Simulation summary

Within r2SCAN+rVV10, the reaction O-In(NMe2)2* + H2O → O-In(NMe2)(OH)* + HNMe2 (co-reactant's ligand exchange; following O-H* + In(NMe2)3 → O-In(NMe2)2* + HNMe2; the grafted In is bonded to one O and one OH of the surface) on OH-terminated α-cristobalite SiO₂(101) with 4.9 OH nm⁻² as single silanols (A_cell = 1.63 nm²) (remark: this method missed its lab check on barriers; a barrierless path may exist; a lower path may exist; the starting surface has a lower form) is found to have an activation energy Ea measured from the adsorbed state of 0.15 eV, a relative energy of the TS (separated reactants = 0) of -0.66 eV, a transition-state energy relative to the adsorbed products of 0.44 eV and an effective barrier with desorption included (largest climb from any state to a later one along the reaction path) of 0.92 eV.